Simulation summary

PBEsol predicts that CuNa4I5 (No. 71) has an electron effective mass of 0.27 electron masses.

PBEsol gives BiAuKRb (No. 40) an electron effective mass of 0.22 electron masses.

HSE06 gives Sc4S3O3 (No. 5) an electron effective mass of 0.63 electron masses.

r²SCAN+D3(BJ)-ATM predicts that LuNaAs2O6 (No. 146) has an electron effective mass of 0.87 electron masses.

LDA predicts that Cs2KRbPt2C4 (Cm) (remark: doubtful) has an electron effective mass of 0.36 electron masses.

PBEsol predicts that ZnMg3RbPAs2 (No. 25) has an electron effective mass of 0.22 electron masses.

LDA (VWN) gives zinc hexafluorostannate (ZnSnF6) (No. 225) an electron effective mass of 0.43 electron masses.

r²SCAN+D3(BJ) predicts that NbTaP2O10 (No. 38) has an electron effective mass of 2.15 electron masses.